- Ag1 Cl2 Cu1 (P3m1), +1.2% biaxial strain in the (0001) plane: AM05 mean atomic volume 23 Å³/atom
- K1 O2 Y1 (P6_3/mmc), at 1.5 GPa: PET-OMAD-S+D3(BJ) (machine-learned potential) mean atomic volume 18 Å³/atom
- indium(II) telluride (InTe) (Fm-3m), -3% uniaxial strain along [001]: GGA-PBE lowest q = 0 optical phonon frequency ν_opt (minus sign if imaginary) 64.31 cm^-1
- PbSiGe2 (P3m1), -0.75% uniaxial strain along [0001]: SevenNet-0 (machine-learned potential) mean atomic volume 28 Å³/atom
- Ge1 O2 Zn1 (P4/nmm): DFT-LDA average electron effective mass 0.47 m₀
- zinc tin nitride (ZnSnN2) (Pmn2_1): LAK mean atomic volume 14 Å³/atom
- hexagonal trisodium antimonide (P6_3/mmc), -0.75% biaxial strain in the (0001) plane: WC harmonic mean of the directional hole effective masses 0.202 m₀, total energy per atom referenced to zero strain 0.614 meV/atom, average in-plane stress (tensile positive) -0.452 GPa
- HfTiN2 (Pmmn): PET-OMat-S (machine-learned potential) mean atomic volume 11 Å³/atom